- Zr2Ti3N5 (R-3m), Hf substituting for Zr, 1 in 8: PET-MAD-S 1.6 (machine-learned potential) substitutional energy -0.04 eV
- B2 RuAl (Pm-3m), V substituting for Al, 1 in 16: r²SCAN+rVV10 (remark: doubtful: it includes the strain energy of another functional's geometry) substitutional energy -0.15 eV
- HfGeO4 (#15), Sb_Hf defect, 1 of 4 replaced: DFT (PBE) (remark: doubtful) substitutional energy 8.16 eV
- Ga4Se3S (#156), Zn_Ga defect (site 4 of 4), +2% biaxial strain in the (0001) plane, 1/16 doping: PBE+D3(BJ) (remark: doubtful) substitutional energy 0.66 eV
- InGaAl2N4 (#111), Hg_Al defect, 1 of 8 replaced: DFT-LDA (remark: doubtful: it includes the strain energy of another functional's geometry) substitutional energy 5.70 eV
- SiGeO4 (#65), Sb_Ge defect, 1 of 4 replaced: revTPSS (remark: doubtful: it includes the strain energy of another functional's geometry) substitutional energy 3.33 eV
- TiSiO4 (#5), Ga_Si defect, 1 of 6 replaced: SevenNet-l3i5 (machine-learned potential) substitutional energy 4.51 eV
- Ge4Si (Cm), Ga substituting for Ge (site 1 of 8), 1 in 24: MACE-MPA-0 (machine-learned potential) substitutional energy 0.17 eV